DFT results

According to r2SCAN ΔSCF on r2SCAN+rVV10 geometries, a surface Zn atom (bonded to 3 O, and to Cl of the adsorbate; level with the adsorbate-free surface's top heavy atom; Zn-O 1.89 to 2.00 Å, Zn-adsorbate Cl 2.46 Å) beside reacted HCl (split into Cl (on Zn) and H (on O)) on pristine wurtzite ZnO(10-10) (coverage = 0.75/nm2) (remark: its lab check passed, but had no case like this; other products may be lower) has a Zn 2p3/2 CLS relative to the substrate component of 0.35 eV, an initial-state part of BE(Zn 2p3/2) − BE(substrate Zn 2p3/2) of 0.19 eV and a final-state term of ΔEB(Zn 2p3/2) relative to the substrate peak of 0.16 eV.